Task: estimate the PBE result for Nb substituting for W in tetragonal WSi2 (I4/mmm) (under +2% of biaxial strain in the (001) plane, 1 in 9).
Answer: mean density of states in a window of roughly ±0.4 eV centred on EF 0.176 states/eV per atom

Q: What does PBEsol give for the (100) surface of WTiO4 (Pmma) (3.9 Å film)?
A: The electron work function is 4.48 eV.

Q: What does PBE give for a germanium dopant on a phosphorus site in LiPF6 (R-3) (+3% biaxial strain in the (0001) plane (indexed on the ordered cell), 1 in 4)?
A: The total spin moment ms of the cell is 0.998 μB and the maximum local spin moment is 0.105 μB.

Task: estimate the PBEsol result for the (11-20) surface of YSc (P-6m2) (6.9 Å film).
Answer: average nearest-neighbor distance ⟨dNN⟩ 3.219 Å, slab thickness between the outermost nuclei 5.281 Å and shortest interatomic distance d_min 3.168 Å

Q: What does HSE06@PBE give for GeSiO4 (001) (P21) (film 7.0 angstroms in thickness)?
A: The calculated Eg^dir is 4.897 eV.

Q: What does HSE06@PBE give for the (100) facet of indium gallium telluride InGaTe5 (I-4) (film 15.9 angstroms in thickness)?
A: The ionization potential is 5.77 eV.

Q: What does PBE give for Cr3Si (Fm-3m) (remark: doubtful)?
A: The calculated energy band gap is 0.00 eV.
Experiment gives Cr3Si (A15, Pm-3n) a band gap of 0 eV (metallic, no gap).

Q: What does HSE06@PBE give for the (11-20) surface of Ga2AlP2As (P3m1) (5.9 Å film)?
A: The calculated Eg^dir is 1.231 eV.

Q: What does r²SCAN give for the (11-20) surface of LiBiO3 (R-3c) (8.2 Å film)?
A: The calculated Eg^dir is 0.395 eV.
Experiment gives bulk LiBiO3 (Pccn) a band gap of 1.63 eV.

Task: estimate the PBE result for intermetallic Ca6AuMg (C2/m).
Answer: a-axis lattice constant 12.43 Å, b-axis lattice constant 5.801 Å, c lattice constant 8.149 Å, density ρ 2.757 g cm⁻³, average nearest-neighbor distance ⟨dNN⟩ 3.180 Å and angle β between the conventional lattice vectors a and c 108.8 °

Q: What does PBE give for intermetallic RhCo (11-20) (P-6m2) (film 5.3 angstroms in thickness)?
A: The electron work function is 4.54 eV.

Task: estimate the PBE result for SiGe7 (P-43m).
Answer: highest phonon frequency at q = 0 for the cell used in the calculation 364.6 1/cm and mixing energy relative to Si and Ge in the Fd-3m structure 10.80 meV per atom

Q: What does LDA give for the cesium hafnium bromide CsHfBr3 (P63/mmc)?
A: The mean density of states in a window of roughly ±0.4 eV centred on EF is 0.455 states/eV per atom.

Q: What does PBE+rVV10L give for the sodium manganese oxide Na2Mn3O7 (P-1) (remark: doubtful: it includes the strain energy of another functional's geometry)?
A: The formation energy per atom is -1.82 eV/atom.

Q: What does PBEsol give for 2H-SiC (10-10) (P63mc) (8.0 Å layer with hydrogen surface passivation)?
A: The electron affinity is 2.11 eV.

Q: What does LDA give for Fe2AlO4 spinel?
A: The net spin moment is 1.29 Bohr magnetons per atom.